DFT results

Crystal, Space group, Method, Result
Hf₃ZrV₈, "P3m1, trigonal", r2SCAN meta-GGA, Fermi-level DOS including spin-orbit effects 1.30 per eV per atom; spin-orbit-corrected cohesive energy E_coh 5.03 eV per atom
MnAg₂Au₅, "I4/mmm, tetragonal", r2SCAN meta-GGA, Fermi-level DOS including spin-orbit effects 0.33 per eV per atom
Y3Mg3Ir2Al, P-62m, r2SCAN meta-GGA, Fermi-level DOS including spin-orbit effects 0.56 per eV per atom; spin-orbit-corrected cohesive energy E_coh 4.26 eV per atom
La2PdCu3Sn4, P-4m2, r2SCAN meta-GGA, Fermi-level DOS including spin-orbit effects 0.43 per eV per atom
Mo2Co3Ir3, Amm2, r2SCAN meta-GGA, Fermi-level DOS including spin-orbit effects 0.62 per eV per atom
Hf₅Al₃, "P6₃/mcm, hexagonal", r2SCAN meta-GGA, Fermi-level DOS including spin-orbit effects 0.81 per eV per atom; spin-orbit-corrected cohesive energy E_coh 5.46 eV per atom
Ti₃WC₄, "R3̄m, rhombohedral", r2SCAN meta-GGA, Fermi-level DOS including spin-orbit effects 0.23 per eV per atom; spin-orbit-corrected cohesive energy E_coh 7.24 eV per atom
YbMn6Ge6, Amm2, r2SCAN meta-GGA, Fermi-level DOS including spin-orbit effects 0.71 per eV per atom